Simulation summary

With AM05, we obtain for Ba1 O6 Pb1 Zr2 [Amm2] (biaxial ε∥ = +1.5%, (001) plane) (remark: doubtful) a harmonic average of the effective mass of holes over crystal directions of 1.415 m0.

Calculations on half-Heusler ZrCoSb [F-43m] (constrained to the ZrCoBi lattice) with GGA-PBEsol yield a harmonic average of the effective mass of holes over crystal directions of 1.279 m0 and a maximum local spin moment of 0.000 μB.

With SCAN, we obtain for chromium(III) oxychloride [P2/c] a harmonic average of the effective mass of holes over crystal directions of 2.104 m0 and a maximum local spin moment of 2.796 μB.

With GGA-PBEsol, we obtain for Sc3InGaN5 [R3m] a harmonic average of the effective mass of holes over crystal directions of 0.608 m0.

Calculations on Al4PAs3 [I-42m] with GGA-PBE yield a harmonic average of the effective mass of holes over crystal directions of 0.257 m0, a Hill shear modulus of 41.53 GPa, an aggregate Young's modulus Y (VRH) of 104.3 GPa, an elastic tensor component C11 of 109.0 GPa and an elastic tensor component C12 of 51.93 GPa.

With LDA, we obtain for ordered SnS1.5Se0.5 [Cm] (P = 1.5 GPa) a harmonic average of the effective mass of holes over crystal directions of 0.865 m0.

With GGA-PBE, we obtain for Hf2 K1 Lu1 Se6 [Amm2] (remark: doubtful: the gap is so narrow that the bands may be inverted) a harmonic average of the effective mass of holes over crystal directions of 0.752 m0.

Calculations on ordered Ga0.2Al0.8As [R3m] with LDA yield a harmonic average of the effective mass of holes over crystal directions of 0.203 m0.

Calculations on ordered In0.8Al0.2P [R3m] with r²SCAN yield a harmonic average of the effective mass of holes over crystal directions of 0.223 m0.

Calculations on Ga1 Ge2 S5 Sb1 [P3m1] with rev-vdW-DF2 (remark: doubtful: the gap is so narrow that the bands may be inverted) yield a harmonic average of the effective mass of holes over crystal directions of 0.467 m0.

With PBE+D3(BJ), we obtain for ordered MoS1.75Se0.25 [Cm] a harmonic average of the effective mass of holes over crystal directions of 0.732 m0.

With LAK, we obtain for yttrium oxyselenide [P-3m1] ([0001] axis strained uniaxially by +2%) a harmonic average of the effective mass of holes over crystal directions of 0.693 m0, a total energy per atom referenced to zero strain of 3.406 meV/atom and a uniaxial tensile stress (negative in compression) of 3.156 GPa.

With GGA-PBEsol, we obtain for HfSnO4 [R-3m] a harmonic average of the effective mass of holes over crystal directions of 1.107 m0.

Calculations on MgCdZn2S4 [P3m1] (+0.75% uniaxial strain along [11-20]) with PBE+D3(BJ) yield a harmonic average of the effective mass of holes over crystal directions of 0.548 m0, a total energy per atom referenced to zero strain of 0.260 meV/atom and a uniaxial tensile stress (negative in compression) of 0.526 GPa.

With WC, we obtain for O6 Sr2 Ti1 Zr1 [P4/mmm] (P = 6 GPa) (remark: doubtful) a harmonic average of the effective mass of holes over crystal directions of 1.235 m0.

With LDA, we obtain for ThPtSn [F-43m] (remark: doubtful) a harmonic average of the effective mass of holes over crystal directions of 0.327 m0.